formula; symmetry; case; functional; remark; result
HfZrS4; -; free-standing 2D crystal; LDA; -; ionization potential 6.60 eV
ScB3N4; Pmm2; -; MACE-MPA-0 (machine-learned potential); doubtful: it includes the strain energy of another functional's geometry; formation energy from the elements -0.60 eV/atom
H2CdO2; P-3m1; -; HSE06@PBE; -; computed Eg^dir 3.641 eV
MoCuCo2; P4/mmm; -; WC; doubtful: it includes the strain energy of another functional's geometry; formation energy from the elements 0.18 eV/atom
KLaZr2O6; Pmm2; -; PBEsol; -; average volume per atom 14.0 A^3/atom
Nb3MoSe6Te2; Pm; -; rev-vdW-DF2; doubtful; mean density of states in a window of roughly ±0.4 eV centred on EF 0.627 states/eV per atom
BaMg3Al2Nb2O12; I4mm; -; PBEsol; -; lowest Γ-point phonon frequency excluding acoustic modes (imaginary reported as negative) -175.9 cm^-1
Co4ZnPb; P-6m2; -; PBEsol; -; total magnetic moment per atom 0.88 Bohr magnetons per atom